Computed values

[HSE06 on r²SCAN geometries] a-InGaZnO4 at a low density of 5.53 g/cm³, O atom (bonded to 1 Ga and 3 Zn; 3.65 Å from the defect) at an O vacancy (charge 0; the missing O was bonded to 2 Ga and 2 Zn; nearest metals Ga at 1.2 Å, Zn at 1.8 Å, Zn at 1.9 Å, Ga at 2.6 Å and Ga at 2.9 Å) (remark: such values missed their lab check; a learned potential made the glass): quadrupole coupling C_Q of ¹⁷O = -1.34 MHz